1. N2H4 adsorbate on the clean (110) surface of molybdenum, adsorbed without dissociation, 0.89/nm²: vdW-DF2 shortest bond from adsorbate N to surface Mo 2.38 Å